an interstitial H2 molecule in amorphous InGaZnO4 of low density (4.75 g/cm³) was studied in DFT-r2SCAN (remark: a learned potential made the glass; not checked against measurements), where its standard deviation across sites adjoining voids of the lowest barrier height ΔE‡ for one-step conversion of H2 to M–H plus hydroxyl (net charge 0) equals 0.10 eV.